{"compound": "GaN (gallium(III) nitride)", "system": "Ag(i), spin state with total moment 1 μB for defect charge +2 and 0 μB for defect charge +1", "method": "HISS + one-dimensional multiphonon theory with HSE06 coupling", "remark": "such values missed their lab check badly, and real capture can be far faster", "direct multiphonon capture cross-section at 300 K (hole capture at charge +1) [cm²]": 1.9e-17}